Computed values

Formula; System; Functional; Zn-Br distance in the product between the atoms that were meant to bond [Å]
bare wurtzite ZnO(10-10); "etch step *ZnBr + *O + HBr(g) → *ZnBr-Br + *O-H, where Br is shared with Zn (HBr splitting its H-Br bond; once the site has reacted with 1 HBr), 1.34 nm² cell"; r²SCAN+rVV10; 3.01